Simulation summary

Calculations on RbCa$_2$InBr$_6$ in No. 31 with r2SCAN+rVV10 yield a mass per unit volume of 3.79 g cm⁻³, a decomposition energy ΔE$_d$ (compound minus competing phases) of 13 meV per atom and a cohesive energy of the solid of 3.62 eV per atom.
With r2SCAN, we obtain for LaIr2SnGe in P4/nmm a mass per unit volume of 11.82 g cm⁻³, a decomposition energy ΔE$_d$ (compound minus competing phases) of -20 meV per atom, a cohesive energy of the solid of 5.86 eV per atom and a DOS at the Fermi level of 0.46 per eV per atom.
Calculations on CsLiHg$_2$Br$_6$ in No. 2 with r2SCAN+rVV10 yield a mass per unit volume of 5.61 g cm⁻³, a decomposition energy ΔE$_d$ (compound minus competing phases) of 28 meV per atom and a cohesive energy of the solid of 2.35 eV per atom.
Calculations on CsCl-type CaHg in Pm-3m with PBE yield a mass per unit volume of 7.29 g cm⁻³, a decomposition energy ΔE$_d$ (compound minus competing phases) of -87 meV per atom, a cohesive energy of the solid of 1.61 eV per atom and a DOS at the Fermi level of 0.60 per eV per atom.